Simulation summary

Ge(111) covered by 1 ML Br (one per top Ge atom), etch step (*Ge)2GeBr2 + H2O(g) → (*Ge)GeBr2(OH) + *GeH (H2O breaking the Ge-Ge back bond; once the site has reacted with 1 Br2), surface unit cell of 1.25 nm² by r²SCAN+rVV10 (remark: this method missed its lab check on barriers; a barrierless path may exist; a higher saddle may lie on the way; an adsorbed atom starts beneath the surface; includes the strain of a crowded layer; other bonds change too; the saddle covers only a later part of the step) => forward activation energy, relative to the initial state (IS) 0.73 eV, E_TS − E_separated reactants -1.44 eV
OH-terminated a-SiO2, 4.1 OH/nm², etch step (*O)2SiF(OH) + HF(g) + H2O(g) → (*O)SiF2(OH) + *OH + H2O(g) (HF breaking the Si-O back bond, with H2O as the proton's relay), site with one Si atom initially bonded to one F (1.59 Å) and three O (1.59, 1.61, 1.63 Å), 1.45 nm² surface cell by HSE06-D3(BJ)//r²SCAN+rVV10 (remark: r2SCAN+rVV10 missed its lab check on barriers; one patch of a glass that a learned potential made; one site of one small amorphous model; the reference surface relaxed to a lower form; the surface is metastable, as it has a lower form) => activation barrier relative to the adsorbed state 0.43 eV
a-Si3N4 surface model with 4.3 NH2 sites and 4.3 NH sites per nm², etch step (*N)3Si(NH2) + HF(g) → (*N)3SiF + NH3(g) (HF replacing NH2, with a neighbouring group of the surface as the proton's relay), Si site with initial Si-N bond lengths of 1.72, 1.75, 1.77 and 1.77 Å, cleavage of the 1.72 Å bond, 1.16 nm² surface cell by HSE06-D3(BJ)//r²SCAN+rVV10 (remark: r2SCAN+rVV10 missed its lab check on barriers; its edge-sharing tetrahedra may be unusually reactive; one patch of a glass that a learned potential made; one site of one small amorphous model; the surface is metastable, as it has a lower form) => activation barrier relative to the adsorbed reactants 1.38 eV, energy of the transition state with respect to the infinitely separated reactants 0.44 eV, transition-state energy relative to the adsorbed products 1.62 eV, overall E_a (max. rise from any state to a later one, incl. desorption) 1.38 eV
Si(100)-(2×1), with one H on each dimer atom, etch step (*Si)2(*SiH)Si• + HCl(g) → (*Si)2(*SiH)SiCl + H(g) (the dangling bond taking Cl from HCl), 1.18 nm² cell by RPBE//r²SCAN+rVV10 (remark: r2SCAN+rVV10 missed its lab check on barriers; semilocal DFT tends to lower or remove radicals' barriers) => activation barrier relative to the adsorbed reactants 0.78 eV, energy of the transition state with respect to the infinitely separated reactants 0.81 eV, transition-state energy relative to the adsorbed products 0.22 eV, overall E_a (max. rise from any state to a later one, incl. desorption) 0.81 eV